{"formula": "Ga2V4O9", "sg": "P-3c1", "xc": "r2SCAN+rVV10", "volume [Å³ per atom]": 10}
{"formula": "Cd5Se4S", "sg": "I-4", "xc": "r²SCAN", "volume [Å³ per atom]": 28}